At the r²SCAN+rVV10 level, Sr-site-substituted SrTiO3 in the perovskite structure (5 Ca per 8 f.u.) (single SQS, relaxed to zero stress) (remark: not checked against measurements; the perovskite cell's tilts and polarity may come from its cation order) shows an energy relative to 0.375 perovskite SrTiO3 + 0.625 perovskite CaTiO3 of 68.2 meV per formula unit.